crystal, system, theory, remark, result
low-density amorphous structure of InGaZnO₄ at 5.24 grams per cubic centimetre, "Ga atom (bonded to 3 O and 1 H; to 4 O without the defect; 1.43 Å from the defect) at an O vacancy holding one H (charge -1; as H on metal; the missing O was bonded to 2 Ga and 1 Zn; nearest metals Ga at 1.4 Å, Ga at 1.4 Å, Zn at 1.9 Å, Ga at 3.8 Å and In at 3.8 Å)", HSE06 on r²SCAN geometries, "such values missed their lab check; a learned potential made the glass; metals trap two of the electrons, and in HSE06 such forms are almost never as stable as charge +1", C_Q (e²qQ/h) of ⁷¹Ga -12.0 MHz
"In-Ga-Zn oxide (amorphous, 1:2:1 metal atomic ratio)", "Ga atom (bonded to 5 O at 1.85 to 2.09 Å) (the higher in coupling of 2 such), no defects, quench #2", LAK on r²SCAN geometries, such values missed their lab check; a learned potential made the glass, C_Q (e²qQ/h) of ⁷¹Ga 12.8 MHz
a-Ga-Zn-O (cation ratio Ga:Zn = 1:1), "Ga atom (bonded to 4 O at 1.83 to 1.87 Å) (the higher in coupling of 2 such), no defects, quench #2", r²SCAN with semicore states, "such values missed their lab check; a learned potential made the glass; the sign means little, as η is near 1", C_Q (e²qQ/h) of ⁷¹Ga -7.5 MHz
a-In-Ga-O (cation ratio In:Ga = 3:1), "Ga atom (bonded to 4 O; 3.82 Å from the defect) at an O vacancy holding one H (charge -1; as H on metal; the missing O was bonded to 4 In; nearest metals Ga at 1.6 Å, In at 2.2 Å, In at 2.3 Å, In at 2.6 Å and In at 3.7 Å)", HSE06 on r²SCAN geometries, "such values missed their lab check; a learned potential made the glass; it may ionize in a larger cell; metals trap two of the electrons, and in HSE06 such forms are almost never as stable as charge +1", C_Q (e²qQ/h) of ⁷¹Ga 26.0 MHz
a-Ga-Zn-O (cation ratio Ga:Zn = 5:1), "Ga atom (bonded to 4 O; 3.24 Å from the defect) at an O vacancy holding one H (charge +1; as H on metal; the missing O was bonded to 2 Ga and 2 Zn; nearest metals Ga at 1.9 Å, Zn at 2.0 Å, Zn at 2.3 Å, Ga at 2.4 Å and Ga at 3.2 Å)", r²SCAN, such values missed their lab check; a learned potential made the glass, C_Q (e²qQ/h) of ⁷¹Ga 10.4 MHz; EFG asymmetry parameter η 0.18
amorphous In-Ga oxide (In:Ga = 1:1), "Ga atom (bonded to 4 O; 3.54 Å from the defect) at interstitial H (charge -1; as H on metal; nearest metals In at 1.9 Å, In at 2.0 Å, Ga at 2.6 Å, In at 2.9 Å and Ga at 3.4 Å)", LAK on r²SCAN geometries, such values missed their lab check; a learned potential made the glass; usually not the lowest form at this charge; includes a lasting rearrangement of the glass, C_Q (e²qQ/h) of ⁷¹Ga 26.7 MHz
amorphous In-Ga-Zn oxide (In:Ga:Zn = 2:2:1), "Ga atom (bonded to 5 O; 3.54 Å from the defect) at interstitial H (charge -1; as H on metal; nearest metals In at 2.0 Å, Ga at 2.1 Å, In at 2.2 Å, Ga at 2.6 Å and Ga at 3.0 Å)", HSE06 on r²SCAN geometries, such values missed their lab check; a learned potential made the glass; usually not the lowest form at this charge, C_Q (e²qQ/h) of ⁷¹Ga -11.0 MHz
amorphous In-Ga-Zn oxide (In:Ga:Zn = 1:1:4), "Ga atom (bonded to 4 O at 1.81 to 1.98 Å), defect-free, quenched sample 2", r²SCAN, "such values missed their lab check; a learned potential made the glass; the sign means little, as η is near 1", C_Q (e²qQ/h) of ⁷¹Ga -23.5 MHz; EFG asymmetry parameter η 0.96
amorphous In-Ga-Zn oxide (In:Ga:Zn = 1:3:6), "Ga atom (bonded to 4 O at 1.83 to 1.89 Å), defect-free, quenched sample 2", HSE06 on r²SCAN geometries, such values missed their lab check; a learned potential made the glass, C_Q (e²qQ/h) of ⁷¹Ga 13.0 MHz
amorphous In-Ga-Zn oxide (In:Ga:Zn = 3:1:2), "Ga atom (bonded to 4 O; 2.68 Å from the defect) at an O vacancy holding two H (charge +2; as one H on metal and a hydroxyl; the missing O was bonded to 4 In; nearest metals In at 2.0 Å, In at 2.2 Å, In at 2.3 Å, In at 2.5 Å and Ga at 3.5 Å)", LAK on r²SCAN geometries, such values missed their lab check; a learned potential made the glass; includes a lasting rearrangement of the glass, C_Q (e²qQ/h) of ⁷¹Ga -14.7 MHz
a-In-Ga-O (cation ratio In:Ga = 1:5), "Ga atom (bonded to 4 O at 1.83 to 1.86 Å) (the 2nd highest in coupling of 3 such), no defects, quench #2", r²SCAN with semicore states, such values missed their lab check; a learned potential made the glass, C_Q (e²qQ/h) of ⁷¹Ga 10.3 MHz
amorphous In-Ga-Zn oxide (In:Ga:Zn = 4:1:1), "Ga atom (bonded to 5 O; 3.94 Å from the defect) at an O vacancy holding two H (charge +2; as one H on metal and a hydroxyl; the missing O was bonded to 2 In, 1 Ga and 1 Zn; nearest metals In at 1.6 Å, Ga at 2.4 Å, In at 2.5 Å, Zn at 2.8 Å and In at 3.7 Å)", LAK on r²SCAN geometries, such values missed their lab check; a learned potential made the glass, C_Q (e²qQ/h) of ⁷¹Ga 12.6 MHz
a-Ga-Zn-O (cation ratio Ga:Zn = 1:2), "Ga atom (with a share of the trapped electrons; neighbours O at 1.89, 1.89 and 1.98 Å; nearest metal Zn at 2.38 Å; 2.68 Å from the defect) at interstitial H (charge -1; as a hydroxyl; nearest metals Ga at 2.3 Å, Zn at 2.4 Å, Ga at 2.7 Å, Ga at 2.8 Å and Zn at 2.9 Å)", LAK on r²SCAN geometries, "such values missed their lab check; a learned potential made the glass; metals trap two of the electrons, and in HSE06 such forms are almost never as stable as charge +1", C_Q (e²qQ/h) of ⁷¹Ga -21.5 MHz; EFG asymmetry parameter η 0.72
"In-Ga-Zn oxide (amorphous, 4:2:3 metal atomic ratio)", "Ga atom (bonded to 4 O at 1.81 to 1.87 Å) (the higher in coupling of 2 such), no defects, quench #1", r²SCAN, such values missed their lab check; a learned potential made the glass, C_Q (e²qQ/h) of ⁷¹Ga 12.9 MHz; EFG asymmetry parameter η 0.36
"In-Ga-Zn oxide (amorphous, 2:1:2 metal atomic ratio)", "Ga atom (bonded to 5 O at 1.80 to 2.20 Å), no defects, quench #2", r²SCAN, "such values missed their lab check; a learned potential made the glass; the sign means little, as η is near 1", C_Q (e²qQ/h) of ⁷¹Ga 27.1 MHz; EFG asymmetry parameter η 0.98
amorphous In-Ga-Zn oxide (In:Ga:Zn = 5:1:3), "Ga atom (bonded to 4 O and 1 H; to 4 O without the defect; 2.04 Å from the defect) at interstitial H (charge -1; as H on metal; nearest metals In at 1.8 Å, Ga at 2.0 Å, Ga at 2.6 Å, Zn at 2.8 Å and In at 3.4 Å)", r²SCAN, such values missed their lab check; a learned potential made the glass; usually not the lowest form at this charge, C_Q (e²qQ/h) of ⁷¹Ga 14.1 MHz; EFG asymmetry parameter η 0.25
a-In-Ga-O (cation ratio In:Ga = 1:2), "Ga atom (bonded to 5 O; 2.41 Å from the defect) at interstitial H (charge -1; as a hydroxyl; nearest metals Ga at 2.4 Å, In at 2.5 Å, In at 2.8 Å, Ga at 2.9 Å and Ga at 3.0 Å)", LAK on r²SCAN geometries, "such values missed their lab check; a learned potential made the glass; it may ionize in a larger cell; metals trap two of the electrons, and in HSE06 such forms are almost never as stable as charge +1", C_Q (e²qQ/h) of ⁷¹Ga -21.3 MHz
amorphous Ga₂O₃ (a-Ga₂O₃), "Ga atom (bonded to 5 O; 2.44 Å from the defect) at interstitial H (charge -1; as H on metal; nearest metals Ga at 1.6 Å, Ga at 2.4 Å, Ga at 2.6 Å, Ga at 2.9 Å and Ga at 2.9 Å)", r²SCAN, such values missed their lab check; a learned potential made the glass; the structure isn't a minimum in HSE06; usually not the lowest form at this charge, C_Q (e²qQ/h) of ⁷¹Ga 19.0 MHz; EFG asymmetry parameter η 0.81
amorphous In-Ga-Zn oxide (In:Ga:Zn = 1:4:1), "Ga atom (bonded to 4 O; 3.73 Å from the defect) at interstitial H (charge -1; as a hydroxyl; nearest metals Ga at 2.4 Å, Zn at 2.5 Å, Zn at 2.5 Å, Ga at 2.8 Å and In at 3.0 Å)", LAK on r²SCAN geometries, "such values missed their lab check; a learned potential made the glass; it may ionize in a larger cell; metals trap two of the electrons, and in HSE06 such forms are almost never as stable as charge +1; the sign means little, as η is near 1", C_Q (e²qQ/h) of ⁷¹Ga 15.1 MHz
"In-Ga-Zn oxide (amorphous, 2:1:1 metal atomic ratio)", "Ga atom (bonded to 4 O; 2.80 Å from the defect) at interstitial H (charge -1; as H on metal; nearest metals In at 1.8 Å, In at 1.9 Å, Ga at 2.8 Å, In at 3.4 Å and Ga at 3.5 Å)", r²SCAN, such values missed their lab check; a learned potential made the glass; usually not the lowest form at this charge, C_Q (e²qQ/h) of ⁷¹Ga 18.2 MHz; EFG asymmetry parameter η 0.54
a-Ga-Zn-O (cation ratio Ga:Zn = 2:1), "Ga atom (bonded to 4 O; 3.92 Å from the defect) at interstitial H (charge -1; as a hydroxyl; nearest metals Ga at 2.4 Å, Zn at 2.4 Å, Ga at 2.7 Å, Ga at 2.9 Å and Ga at 2.9 Å)", HSE06 on r²SCAN geometries, "such values missed their lab check; a learned potential made the glass; metals trap two of the electrons, and in HSE06 such forms are almost never as stable as charge +1; includes a lasting rearrangement of the glass", C_Q (e²qQ/h) of ⁷¹Ga -11.0 MHz
"In-Ga-Zn oxide (amorphous, 3:1:1 metal atomic ratio)", "Ga atom (bonded to 4 O; 3.59 Å from the defect) at interstitial H (charge -1; as a hydroxyl; nearest metals Zn at 2.3 Å, Zn at 2.4 Å, Ga at 2.5 Å, Ga at 2.6 Å and In at 2.6 Å)", r²SCAN, "such values missed their lab check; a learned potential made the glass; it may ionize in a larger cell; metals trap two of the electrons, and in HSE06 such forms are almost never as stable as charge +1", C_Q (e²qQ/h) of ⁷¹Ga -22.8 MHz; EFG asymmetry parameter η 0.53
"In-Ga-Zn oxide (amorphous, 1:3:2 metal atomic ratio)", "Ga atom (bonded to 4 O; 3.58 Å from the defect) at an O vacancy holding two H (charge 0; as two H on metals; the missing O was bonded to 2 Ga and 1 Zn; nearest metals Ga at 1.7 Å, Zn at 2.0 Å, Ga at 2.0 Å, Ga at 3.1 Å and In at 3.4 Å)", HSE06 on r²SCAN geometries, such values missed their lab check; a learned potential made the glass, C_Q (e²qQ/h) of ⁷¹Ga 16.3 MHz